Computed values

Calculations on InAl3PSb3 (R3m) (-3% uniaxial strain along [11-20]) with optPBE-vdW (remark: doubtful: the gap is so narrow that the bands may be crossed or inverted) yield a calculated smallest direct gap of 0.085 eV. Calculations on rhombohedral Na2LaTlI6 (sodium lanthanum thallium iodide) (R3) with r2SCAN+D4 yield a lowest ω_opt(Γ) (< 0 if imaginary) of 25.70 1/cm, a one-third of the trace of the high-frequency dielectric tensor of 3.800, a long-wavelength refractive index n∞ averaged over polarisation directions of 1.950 and a Δn (ne − no) of -0.001. Calculations on cubic IrNi3 intermetallic (Pm-3m) with r2SCAN+rVV10 yield a density of states within about 0.2 eV of the Fermi energy of 1.575 states/eV per atom, an orientationally averaged unscreened plasma frequency of 6.799 eV and a directionally averaged resistivity–mean free path product of 4.347 10⁻¹⁶ Ω m². Calculations on zinc-blende cadmium monosulfide (F-43m) (under uniaxial strain of -1.5% in the [111] direction) with DFT-PBEsol yield a calculated electronic band gap of 0.9 eV. Experimentally, unstrained CdS (sphalerite, F-43m) has a band gap of 2.42 eV (298 K).